optB88-vdW//r2SCAN+rVV10 run on bare TiN(100), reaction [Cl]* + Ru(EtCp)2 → EtCp* + [Cl]Ru(EtCp) (Ru(EtCp)2 = bis(ethylcyclopentadienyl)ruthenium) at a full inhibitor layer of trichloro(propyl)silane (bound by Si(nPr)Cl3 → SiC3H7Cl2* + Cl*; 1.7 per nm²), less one molecule per cell,, 1.78 nm² cell (remark: not checked against measurements) finished: overall reaction energy, separated reactants to separated products = 2.71 eV
rev-vdW-DF2 run on process Mo(NH₃)Cl₅(a) → Mo(HCl)(NH₂)Cl₄(a) on a β-Mo₂N(001) slab terminated by Mo/N (remark: this method puts whole depositions too far uphill) finished: reaction energy relative to isolated adsorbed species, without coadsorbate interactions = 2.01 eV
RPBE//rev-vdW-DF2 run on the reaction Hf(N(CH3)2)N* + H* → HfN* + HN(CH3)2* on Hf/N-terminated HfN(100) (remark: this method puts whole depositions too far uphill; the program warned about an electronic state) finished: reaction energy relative to isolated adsorbed species, without coadsorbate interactions = 0.99 eV
RPBE//r2SCAN+rVV10 run on Cu(111) (clean surface), reaction C6H9* + H2 → hexyne + H* at a full inhibitor layer of 3-hexyne (bound by hexyne → C6H9* + ½ H2; 2.7 per nm²), 1.48 nm² surface unit cell (remark: r2SCAN+rVV10 missed its lab check on layers' densities and losses) finished: adsorbed-product state energy with respect to the isolated reactants = -0.81 eV, overall reaction energy, separated reactants to separated products = -1.56 eV, energy of desorption of the volatile product = -0.75 eV
rev-vdW-DF2 run on formation of SiI₂N(C(CH₃)(NCH(CH₃)₂))(CH(CH₃)₂)* and I* from SiI₃N(C(CH₃)(NCH(CH₃)₂))(CH(CH₃)₂)* on the NiSi₂(111) surface terminated by Si atoms (remark: not checked against measurements; a lower, chelated state may have been missed) finished: reaction energy relative to isolated adsorbed species, without coadsorbate interactions = -1.58 eV
RPBE//rev-vdW-DF2 run on CH₃CH_ads → CH₂CH_ads + H_ads on silicon-terminated tetragonal WSi₂(112) (remark: not checked against measurements; the surface itself rearranges) finished: reaction energy relative to isolated adsorbed species, without coadsorbate interactions = 0.01 eV
r2SCAN+rVV10//rev-vdW-DF2 run on AlBr + H → Al + HBr (all species adsorbed on W(110)) (remark: this method puts whole depositions too far uphill) finished: reaction energy relative to isolated adsorbed species, without coadsorbate interactions = 2.39 eV
HSE06-D3(BJ)//r2SCAN+rVV10 run on β-phase Si₃N₄(0001) with mixed surface termination, 6.0 NH₂ plus 6.0 NH per nm², etch step (*N)2SiF2 + NH3(g) → (*N)SiF2(NH2) + *NH (NH3 breaking the Si-N back bond; once the site has reacted with 1 HF; the site also has a dative bond to *NH2), surface unit cell of 1.50 nm² (remark: not checked against measurements; other bonds change too) finished: ΔE_rxn (separated reactants → product) = -0.49 eV, reaction energy from the separated reactants to the product, at the best site found = -0.55 eV
HSE06-D3(BJ)//r2SCAN+rVV10 with a ωB97M-V cluster correction run on α-cristobalite SiO2(101) with 4.9 single silanols per nm², etch step (*O)3HfF + HCl(g) → (*O)2HfClF···*OH (HCl adding across the Hf-O back bond; Hf in place of the reacting Si atom), 1.63 nm² cell (remark: not checked against measurements) finished: ΔE (separated reactants → product) = -0.69 eV
rev-vdW-DF2 run on CHCHC(O)CCHC* → CCHC(O)CCHC* + H* on Mo(110) (remark: not checked against measurements) finished: reaction energy relative to isolated adsorbed species, without coadsorbate interactions = -0.16 eV
r2SCAN+rVV10//rev-vdW-DF2 run on RuCl₄* → RuCl₃* + Cl* on Ru(0001) (remark: this method puts whole depositions too far uphill; may be bound too weakly, as this method favours another spin) finished: reaction energy relative to isolated adsorbed species, without coadsorbate interactions = 0.03 eV
r2SCAN+rVV10//rev-vdW-DF2 run on surface reaction HN(CH₃)₂* → CH₃NHCH₂* + H* on the Si-terminated MnP-type RhSi(011) surface (axes b < a < c) (remark: not checked against measurements) finished: reaction energy relative to isolated adsorbed species, without coadsorbate interactions = 0.56 eV
optB88-vdW//rev-vdW-DF2 run on reaction CH3O* + NH3* → CH3OH* + NH2* on N-terminated ε-TaN(10-11) (remark: not checked against measurements) finished: reaction energy relative to isolated adsorbed species, without coadsorbate interactions = 0.58 eV
HSE06-D3(BJ)//r2SCAN+rVV10 run on amorphous Al2O3 with 7.2 OH per nm², reaction CF3C2H4SH → C3H4F3S* + H* (by S-H scission), 1.11 nm² cell (remark: not checked against measurements; one patch of a glass that a learned potential made; the slab has a lower form) finished: adsorbed-product state energy with respect to the isolated reactants = -0.58 eV
r2SCAN+rVV10//rev-vdW-DF2 run on reaction SiOH* → OH* + Si* on Si-terminated hexagonal MoSi2(10-11) (remark: not checked against measurements) finished: reaction energy relative to isolated adsorbed species, without coadsorbate interactions = -0.22 eV
optB88-vdW//r2SCAN+rVV10 run on a-HfO₂ with a surface OH coverage of 6.7 per nm², reaction [C6H6N]* + HfI4 → I* + [C6H6N]HfI3 at a full inhibitor layer of aniline (bound by aniline + OH* → C6H6N* + H2O; 4.2 per nm²), less one molecule per cell,, 1.19 nm² surface unit cell (remark: not checked against measurements; in the adsorbed product the ligand only bridges to the surface; one patch of a glass that a learned potential made) finished: adsorbed-product state energy with respect to the isolated reactants = -0.17 eV